| crystal | space group | method | free-carrier plasma frequency [eV] | √⟨v_F²⟩ [×10⁵ m/s] | ρ$_{0λ}$ product [×10⁻¹⁶ Ω m²] | lowest free-carrier plasma energy [eV] | maximum plasma frequency [eV] | figure of merit ρλ along the optimal transport axis [×10⁻¹⁶ Ω m²] |
|---|---|---|---|---|---|---|---|---|
| FePtAl$_{2}$ | P4/mmm | r²SCAN | 5.83 | 7.91 | 12.5 | 5.49 | 6.46 | 11.2 |
| Sr$_{2}$Pd$_{2}$Bi$_{3}$ | Cmcm | r2SCAN+rVV10 | 2.66 | 4.77 | 34.9 | 1.96 | 3.03 | 27.7 |